Within DFT (r2SCAN), rhombohedral Mg2Li2SiTe (R-3m) is found to have a net magnetic moment μ of 0.00 μB per atom.

Within DFT (r2SCAN), the monoclinic CaSb2O4 (100) surface (C2/m) is found to have a specific surface energy of 0.04 J/m^2.

triclinic Zr7Ca2O16 (P1) was studied in hybrid DFT (HSE06), where its calculated bandgap energy equals 5.37 eV.

Ca2Hf3O8 (C2/m) was studied in PBE0, where its formation enthalpy equals -3.48 eV/atom.

orthorhombic Ti2GeO6 (Pbcn) was studied in DFT (r2SCAN), where its formation enthalpy equals -2.80 eV/atom.

trigonal ZnLaGeH (P3m1) was studied in hybrid DFT (HSE06), where its calculated min. direct gap equals 1.38 eV, its mass per unit volume equals 6.61 g/cm^3 and its E_hull (compound itself excluded from the hull) equals -77 meV atom⁻¹.

orthorhombic PtKRb (Pnma) was studied in a fit to the RPA's screening (on r2SCAN's bands), where its range-separation parameter of the model dielectric function equals 1.14 Å⁻¹.

Within G0W0@HSE06 with spin-orbit coupling, orthorhombic germanium monosulfide (Cmcm) is found to have an E_inv (G0W0, negative for inverted bands) of 1.12 eV and a G₀W₀ margin of the topological class of 1.12 eV.